Simulation summary

r2SCAN gives Au2InPd7Sn2 (Cm, no. 8) (at 20 GPa) a longest distance from In to its first shell of neighbours of 2.966 Å and a change in volume of -9.887 %.

PBEsol gives GdY2Ag3In3 (Amm2) (+1% biaxial strain in the (001) plane) a longest distance from In to its first shell of neighbours of 3.472 Å and a strain normal to the (001) plane of -0.811 %.

r2SCAN predicts that Pt7In3 (C2/m) (+1.6% uniaxial strain along [010]) has a longest distance from In to its first shell of neighbours of 3.133 Å and a mean transverse strain of -0.621 %.

HSE06 gives In2Al2PAs3 (Cmm2, no. 35) ((001)-plane biaxial strain: -1.5%) a longest distance from In to its first shell of neighbours of 2.602 Å and a strain normal to the (001) plane of 1.519 %.

HSE06 gives Cu2In2Te3S (C2) (+1.6% uniaxial strain along [001]) a longest distance from In to its first shell of neighbours of 2.818 Å and a mean transverse strain of -0.582 %.

r2SCAN gives In2Au4BiSb (Amm2, no. 38) (uniaxially strained by +1.6% along [010]) a longest distance from In to its first shell of neighbours of 3.254 Å and a mean transverse strain of -0.662 %.

r2SCAN predicts that BaSrGa6AlIn (Imm2, no. 44) has a longest distance from In to its first shell of neighbours of 2.795 Å.

HSE06 gives In4Ga2AlAs7 (C2) (+0.8% biaxial strain in the (001) plane) a longest distance from In to its first shell of neighbours of 2.649 Å and a strain normal to the (001) plane of -0.616 %.

r2SCAN predicts that In5BAs6 (Pm, no. 6) ((001)-plane biaxial strain: +1%) has a longest distance from In to its first shell of neighbours of 2.781 Å and a strain normal to the (001) plane of -0.539 %.

r2SCAN gives LaIn2BiSe4 (P2/m, no. 10) ((010)-plane biaxial strain: +1.2%) a longest distance from In to its first shell of neighbours of 3.350 Å and a strain normal to the (010) plane of -0.802 %.

r2SCAN gives Ba2SnIn (Cm) (-1.5% uniaxial strain along [100]) a longest distance from In to its first shell of neighbours of 2.943 Å and a mean transverse strain of 0.426 %.

r2SCAN gives Pt10CdIn (Cmmm, no. 65) ((001)-plane biaxial strain: +0.8%) a longest distance from In to its first shell of neighbours of 2.845 Å and a strain normal to the (001) plane of -1.114 %.

r2SCAN gives InCrO2 (C2/m, no. 12) ((010)-plane biaxial strain: -1.5%) a longest distance from In to its first shell of neighbours of 2.216 Å and a strain normal to the (010) plane of 0.863 %.

r2SCAN gives Sr7In3O2 (Cmmm, no. 65) (uniaxially strained by -1% along [100]) a longest distance from In to its first shell of neighbours of 3.822 Å and a mean transverse strain of 0.276 %.

r2SCAN gives AuIn2 (Pnma, no. 62) ((100)-plane biaxial strain: +0.8%) a longest distance from In to its first shell of neighbours of 3.575 Å and a strain normal to the (100) plane of -0.935 %.

HSE06 gives In2AlGa2P4As (Cm, no. 8) (uniaxially strained by +2.4% along [100]) a longest distance from In to its first shell of neighbours of 2.636 Å and a mean transverse strain of -0.552 %.

HSE06 predicts that Al2InAs3 (Cmc21, no. 36) (uniaxially strained by +1.5% along [001]) has a longest distance from In to its first shell of neighbours of 2.657 Å and a mean transverse strain of -0.286 %.

PBEsol gives In2GaAs3 (C2/m) (at 4 GPa) a longest distance from In to its first shell of neighbours of 3.191 Å and a change in volume of -6.672 %.

r2SCAN predicts that Ta3Ir2PdGaAlIn (Pm, no. 6) (uniaxially strained by -1.5% along [001]) has a longest distance from In to its first shell of neighbours of 3.019 Å and a mean transverse strain of 0.512 %.

r2SCAN predicts that Ti5In (Cmmm, no. 65) (uniaxially strained by +0.75% along [010]) has a longest distance from In to its first shell of neighbours of 3.000 Å.

PBEsol predicts that NaInAs (C2/m, no. 12) ((001)-plane biaxial strain: +0.5%) has a longest distance from In to its first shell of neighbours of 2.871 Å and a strain normal to the (001) plane of -0.705 %.

HSE06+D3 predicts that InGaO3 (Cmc21) (+2% biaxial strain in the (010) plane) has a longest distance from In to its first shell of neighbours of 2.252 Å and a strain normal to the (010) plane of -2.199 %.

HSE06+D3 predicts that InSb3S2Te4 (Pm) (-2% biaxial strain in the (001) plane) has a longest distance from In to its first shell of neighbours of 3.446 Å and a strain normal to the (001) plane of 2.069 %.

r2SCAN predicts that In4GaAlAs6 (Cm) (+1.6% biaxial strain in the (001) plane) has a longest distance from In to its first shell of neighbours of 2.659 Å and a strain normal to the (001) plane of -0.936 %.